Calculated properties

formula, space group, case, method, remark, result, expt.
Ca2LaSc, "P4mm, no. 99", -, DFT-HSE06, -, V/N 37.5 Å³/atom, -
OsRe, "Pmma, no. 51", -, DFT (LDA), -, V/N 13.9 Å³/atom, -
RbPtO6Br, P312, -, r2SCAN+D3(BJ)-ATM, -, V/N 15.5 Å³/atom, -
Co2PtTi, "P4/mmm, no. 123", -, PBEsol+SOC, -, net magnetization 0.44 Bohr magnetons per atom, -
Al2BaGa2, "I4/mmm, no. 139", in the BaAl2Sn2 lattice, TM, doubtful: the cell isn't fully relaxed, computed bandgap energy 0.00 eV, -
Cu2Ti3, "I4/mmm, no. 139", -, DFT-PBEsol, -, K0 137 GPa, -
Ti3W, "Cmcm, no. 63", -, DFT-PBEsol, -, electronic density of states near the Fermi level (within about 0.2 eV) 1.516 states/eV per atom, -
AlGaO12Sc2W2, "P-3, no. 147", -, PET-OMat-S (machine-learned potential), -, V/N 11.0 Å³/atom, -
HfRhNiCu, Pmmm, -, MACE-MPA-0 (machine-learned potential), without LO-TO splitting, ω_max(Γ) 228 cm⁻¹, -
CaCuSi2, "P63/mmc, no. 194", -, MACE-MPA-0 (machine-learned potential), -, Voigt–Reuss–Hill shear modulus 22.28 GPa; isotropic Young's modulus in the Voigt–Reuss–Hill (VRH) scheme 60.59 GPa; C11 121.6 GPa; C12 99.69 GPa; C13 37.80 GPa; C33 89.30 GPa, -
GdNaSe2, "R-3m, no. 166", "(0001) biaxial strain, ε∥ = -2.4%, ε⊥ = 0", PET-OMat-S (machine-learned potential), -, lowest zone-center optical phonon frequency (negative if imaginary) 110.4 cm⁻¹, -
BeMg4Se5, "I-4, no. 82", in the BeCd4Se5 lattice, SCAN, -, computed bandgap energy 3.06 eV, -
Br2I2Pt, "P2/m, no. 10", -, rVV10, -, K0 28 GPa, -
CrMo2V2, "I4mm, no. 107", -, DFT-HSE06, -, electronic density of states near the Fermi level (within about 0.4 eV) 0.528 states/eV per atom; frequency of the highest optical mode at Γ in the computed cell 334.9 cm⁻¹, -
CGe4Si5, "R3m, no. 160", -2% [0001] uniaxial strain, SevenNet-l3i5 (machine-learned potential), -, "energy relative to the unstrained structure 3.535 meV/atom; uniaxial stress (+ tensile, − compressive) -2.870 GPa", -
BaO6Se2Sr, "R-3, no. 148", +1.5% [1-100] uniaxial strain, DFT-r2SCAN, -, cell length a 5.924 angstrom; unit-cell parameter c 17.93 angstrom; D_calc 4.418 g/cm³; mean nearest-neighbour (NN) spacing 1.895 angstrom; shortest center-to-vertex distance in the Ba coordination polyhedron 2.798 angstrom; largest Ba–ligand distance in the first coordination shell 2.813 angstrom, -
RbLi2BiBr3Cl3, P1, +1% biaxial strain in the (100) plane, r2SCAN+D3(BJ), -, average high-frequency dielectric constant 2.902; directionally averaged long-wavelength refractive index 1.704, -
WMo3S8, P-6m2, +1.12% shear strain between [1-100] and [0001], GFN1-xTB (tight binding), doubtful: it relaxed to a cell whose proportions differ from the given one's by over 8%; without LO-TO splitting, ω_max(Γ) 443 cm⁻¹, -
Hf3ScZr2, "P-62m, no. 189", -, r2SCAN-L, -, enthalpy of formation -0.01 eV per atom, -
AsNaTe2Zr2, "R-3m, no. 166", -, DFT-PBEsol, -, C33 82.18 GPa; C44 31.29 GPa; VRH Poisson's ratio 0.272; polycrystalline longitudinal sound velocity 4.003 km/s; aggregate shear-wave velocity VS 2.242 km/s; Debye temperature (elastic) 255.9 K, -
PbTe (lead(II) telluride), "P63/mmc, no. 194", "(11-20) biaxial strain, ε∥ = +2.4%, ε⊥ = 0", rev-vdW-DF2, doubtful: the gap is so narrow that the bands may be crossed or inverted, computed bandgap energy 0.08 eV, "unstrained PbTe (NaCl type, Fm-3m): band gap 0.29 eV (at L)"
MgSe2, "Pnnm, no. 58", -, DFT-r2SCAN, -, V/N 23.2 Å³/atom, -
GaIn3S4, "R3m, no. 160", -, MACE-MPA-0+D3(BJ) (machine-learned potential), without LO-TO splitting, ω_max(Γ) 311 cm⁻¹, -
GaAlP2, R-3m, +3% biaxial strain in the (0001) plane, DFT (LDA), -, energy relative to the unstrained structure 19.84 meV/atom; average in-plane stress (tensile positive) 5.012 GPa, -
TiTaC2, P4mm, -, BEEF-vdW, -, enthalpy of formation -0.81 eV per atom, -
AuInSb2, "P-4m2, no. 115", -, DFT-r2SCAN, -, V/N 31.7 Å³/atom, -
InNaS2, "P3m1, no. 156", -, DFT (LDA), -, average electron effective mass 0.19 m0, -
AgF6MgNa, "P312, no. 149", in the NaMgCuF6 lattice, DFT-r2SCAN, "doubtful: the cells may be in different spin or electronic states, so their differences needn't come from the stated change; without LO-TO splitting", ω_max(Γ) 498 cm⁻¹, -
C3MoNbTa4, "P3m1, no. 156", -, DFT (LDA), -, V/N 13.3 Å³/atom, -
YAl2Ga2, I4/mmm, -, DFT-PBEsol, -, ρλ along the c-axis 12.40 10⁻¹⁶ Ω m², -
Bi2CdSr2, "Cmc21, no. 36", in the Sr2CdSb2 lattice, MS0, -, computed minimum vertical band gap 0.184 eV, -
Al3In2P2Sb3, "R3m, no. 160", P = 2 GPa, DFT-PBEsol, without LO-TO splitting, ω_max(Γ) 439 cm⁻¹, -